{"formula": "amorphous indium gallium oxide with an atomic In:Ga ratio of 2:1", "case": "In atom (bonded to 5 O; to 6 O without the defect; 2.60 Å from the defect) at an O vacancy holding one H (charge -1; as H on metal; the missing O was bonded to 2 In and 1 Ga; nearest metals Ga at 1.5 Å, In at 2.0 Å, In at 2.6 Å, In at 3.2 Å and Ga at 3.2 Å)", "xc": "LAK on r²SCAN geometries", "remark": "such values missed their lab check, which had only other elements; a learned potential made the glass; it may ionize in a larger cell; metals trap two of the electrons, and in HSE06 such forms are almost never as stable as charge +1; the sign means little, as η is near 1", "C_Q(¹¹⁵In) [MHz]": -174}
{"formula": "amorphous phase of In-Ga-Zn-O with 10:1:1 cation stoichiometry", "case": "In atom (with a share of the trapped electrons; neighbours O at 2.16, 2.21, 2.21 and 2.35 Å; nearest metal In at 3.00 Å; 1.96 Å from the defect) at an O vacancy (charge 0; the missing O was bonded to 4 In; nearest metals In at 1.7 Å, In at 2.0 Å, In at 2.5 Å, In at 2.9 Å and Zn at 3.7 Å)", "xc": "LAK on r²SCAN geometries", "remark": "such values missed their lab check, which had only other elements; a learned potential made the glass; the sign means little, as η is near 1", "C_Q(¹¹⁵In) [MHz]": -276, "electric-field-gradient (EFG) asymmetry η": 0.95}
{"formula": "amorphous indium gallium oxide with an atomic In:Ga ratio of 1:1", "case": "In atom (bonded to 5 O at 2.04 to 2.42 Å), defect-free, quenched sample 5", "xc": "r2SCAN meta-GGA", "remark": "such values missed their lab check, which had only other elements; a learned potential made the glass", "C_Q(¹¹⁵In) [MHz]": -359, "electric-field-gradient (EFG) asymmetry η": 0.63}
{"formula": "In2O3 with an amorphous structure", "case": "In atom (bonded to 6 O at 2.08 to 2.48 Å), defect-free, quenched sample 5", "xc": "HSE06 on r²SCAN geometries", "remark": "such values missed their lab check, which had only other elements; a learned potential made the glass", "C_Q(¹¹⁵In) [MHz]": 228}
{"formula": "amorphous indium zinc oxide with an atomic In:Zn ratio of 2:1", "case": "In atom (bonded to 6 O at 2.10 to 2.28 Å), defect-free, quenched sample 5", "xc": "HSE06 on r²SCAN geometries", "remark": "such values missed their lab check, which had only other elements; a learned potential made the glass", "C_Q(¹¹⁵In) [MHz]": 163}
{"formula": "amorphous phase of In-Ga-Zn-O with 2:3:1 cation stoichiometry", "case": "In atom (bonded to 6 O at 2.09 to 2.48 Å), defect-free, quenched sample 7", "xc": "HSE06 on r²SCAN geometries", "remark": "such values missed their lab check, which had only other elements; a learned potential made the glass", "C_Q(¹¹⁵In) [MHz]": 128}
{"formula": "amorphous indium gallium oxide with an atomic In:Ga ratio of 1:2", "case": "In atom (bonded to 6 O; 3.98 Å from the defect) at interstitial H (charge -1; as a hydroxyl; nearest metals In at 2.5 Å, In at 2.5 Å, Ga at 2.5 Å, Ga at 2.6 Å and In at 2.6 Å)", "xc": "HSE06 on r²SCAN geometries", "remark": "such values missed their lab check, which had only other elements; a learned potential made the glass; metals trap two of the electrons, and in HSE06 such forms are almost never as stable as charge +1", "C_Q(¹¹⁵In) [MHz]": 289}
{"formula": "amorphous phase of In-Ga-Zn-O with 2:1:3 cation stoichiometry", "case": "In atom (bonded to 6 O; 3.67 Å from the defect) at interstitial H (charge -1; as H on metal; nearest metals Zn at 1.7 Å, In at 1.9 Å, Zn at 2.9 Å, Zn at 3.4 Å and Ga at 3.5 Å)", "xc": "LAK on r²SCAN geometries", "remark": "such values missed their lab check, which had only other elements; a learned potential made the glass; usually not the lowest form at this charge; includes a lasting rearrangement of the glass", "C_Q(¹¹⁵In) [MHz]": -115}
{"formula": "amorphous indium zinc oxide with an atomic In:Zn ratio of 5:1", "case": "In atom (with a share of the trapped electrons; neighbours O at 2.14, 2.18, 2.26 and 2.28 Å; nearest metal In at 2.90 Å; 1.95 Å from the defect) at an O vacancy (charge 0; the missing O was bonded to 4 In; nearest metals In at 1.9 Å, In at 1.9 Å, In at 2.3 Å, In at 2.4 Å and In at 3.8 Å)", "xc": "r2SCAN meta-GGA", "remark": "such values missed their lab check, which had only other elements; a learned potential made the glass; it may ionize in a larger cell; the sign means little, as η is near 1", "C_Q(¹¹⁵In) [MHz]": 179, "electric-field-gradient (EFG) asymmetry η": 0.94}
{"formula": "InGaZnO4 (amorphous, quench rate = 3 K/ps)", "case": "In atom (bonded to 5 O; 3.90 Å from the defect) at an O vacancy with one H 2.1 Å away (charge -1; as H on metal; the missing O was bonded to 2 In, 1 Ga and 1 Zn; the metals nearest to the vacant site are In at 1.3 Å, In at 2.1 Å, Ga at 2.3 Å, Zn at 2.7 Å and Ga at 3.4 Å)", "xc": "HSE06 on r²SCAN geometries", "remark": "such values missed their lab check, which had only other elements; a learned potential made the glass; metals trap two of the electrons, and in HSE06 such forms are almost never as stable as charge +1", "C_Q(¹¹⁵In) [MHz]": -257}
{"formula": "amorphous phase of In-Ga-Zn-O with 3:2:1 cation stoichiometry", "case": "In atom (bonded to 6 O; 3.87 Å from the defect) at interstitial H (charge -1; as a hydroxyl; nearest metals Ga at 2.4 Å, In at 2.8 Å, In at 3.0 Å, In at 3.2 Å and Ga at 3.2 Å)", "xc": "LAK on r²SCAN geometries", "remark": "such values missed their lab check, which had only other elements; a learned potential made the glass; it may ionize in a larger cell; metals trap two of the electrons, and in HSE06 such forms are almost never as stable as charge +1; includes a lasting rearrangement of the glass", "C_Q(¹¹⁵In) [MHz]": 186}
{"formula": "amorphous In-Zn oxide (In:Zn = 1:5)", "case": "In atom (bonded to 6 O; 3.31 Å from the defect) at an O vacancy holding two H (charge +2; as one H on metal and a hydroxyl; the missing O was bonded to 2 In and 2 Zn; nearest metals Zn at 1.9 Å, Zn at 1.9 Å, In at 2.6 Å, In at 2.9 Å and Zn at 3.3 Å)", "xc": "r2SCAN meta-GGA", "remark": "such values missed their lab check, which had only other elements; a learned potential made the glass", "C_Q(¹¹⁵In) [MHz]": -274, "electric-field-gradient (EFG) asymmetry η": 0.25}
{"formula": "amorphous indium gallium oxide with an atomic In:Ga ratio of 3:1", "case": "In atom (bonded to 6 O; 3.15 Å from the defect) at interstitial H (charge +1; as a hydroxyl; nearest metals In at 2.4 Å, In at 2.4 Å, In at 2.8 Å, In at 2.9 Å and In at 2.9 Å)", "xc": "HSE06 on r²SCAN geometries", "remark": "such values missed their lab check, which had only other elements; a learned potential made the glass", "C_Q(¹¹⁵In) [MHz]": -296}